Simulation summary

Mg3Au2Zn (P-3m1), (10-11) surface; r2SCAN meta-GGA; γ_surf 0.98 J/m²
InNi6Sc12 (111) (Im-3, no. 204); r2SCAN meta-GGA; γ_surf 1.39 J/m²
BaIr2In5 (Immm), (001) surface; r2SCAN meta-GGA; γ_surf 0.85 J/m²
F4Li2Mg (010) (Pbam, no. 55); r2SCAN+rVV10; γ_surf 0.51 J/m²
Ca2N3V (10-1) (C2/c, no. 15); r2SCAN meta-GGA; γ_surf 1.21 J/m²
Ca5Si2N6 (C2/c), (11-2) surface; r2SCAN meta-GGA; γ_surf 1.12 J/m²
ZnIn4P4S (R3m), (11-20) surface; r2SCAN meta-GGA; γ_surf 0.65 J/m²
AlU (021) (Cmcm, no. 63); r2SCAN meta-GGA; γ_surf 1.27 J/m²
GaHf4Si (100) (P4/mcc, no. 124); r2SCAN meta-GGA; γ_surf 2.36 J/m²
Th2CN (R-3m), (10-17) surface; r2SCAN meta-GGA; γ_surf 1.17 J/m²
Na5Pd2Tl5 (C2/m), (110) surface; r2SCAN meta-GGA (remark: perhaps lowered by a distortion); γ_surf 0.28 J/m²
Sc5As2 (C2/c), (201) surface; r2SCAN meta-GGA; γ_surf 1.24 J/m²
MoO12Y6 (21-31) (R-3, no. 148); r2SCAN meta-GGA; γ_surf 0.95 J/m²
Ag2HgS2Se2Si (20-1) (C2, no. 5); r2SCAN meta-GGA (remark: perhaps lowered by a distortion); γ_surf 0.31 J/m²
Sc3IrSi3 (Pnma), (001) surface; r2SCAN meta-GGA; γ_surf 1.59 J/m²
LiNbO3-type zinc tin trioxide (11-20) (R3c, no. 161); r2SCAN meta-GGA; γ_surf 1.57 J/m²
Al15Rh7Ti8 (010) (Imm2, no. 44); r2SCAN meta-GGA; γ_surf 2.06 J/m²
α-Cr2O4Sr (010); r2SCAN meta-GGA; γ_surf 1.42 J/m²
O6TeTm2 (100) (P42/mnm, no. 136); r2SCAN meta-GGA; γ_surf 1.41 J/m²
Ho2Al2Ge3 (C2/m), (100) surface; r2SCAN meta-GGA; γ_surf 0.89 J/m²
Bi2MgSn2 (011) (Cmc21, no. 36); r2SCAN meta-GGA; γ_surf 0.30 J/m²
BiCa2Pd2 (130) (Fdd2, no. 43); r2SCAN meta-GGA; γ_surf 0.69 J/m²
La2Te (112) (I4/mmm, no. 139); r2SCAN+rVV10; γ_surf 0.88 J/m²
Ba3Nb2O8 (01-15) (R-3, no. 148); r2SCAN meta-GGA; γ_surf 0.56 J/m²